With r2SCAN+rVV10, we obtain for the reaction Cl* + H* → HCl(g) (recombinative desorption) at the two atoms of one dimer (Si-Cl and Ge-H) on chlorine-passivated (2×1) reconstruction of the silicon (001) surface, outside the reaction site (in-plane supercell area 2.36 nm²) a d(Cl–H) at the TS (bond formed) of 1.34 Å, a d(Ge–H) at the TS (bond cleaved) of 2.45 Å, a d(Si–Cl) at the TS (bond cleaved) of 2.45 Å and a lower bound on the magnitude of the imaginary frequency at the transition state of 93 cm^-1.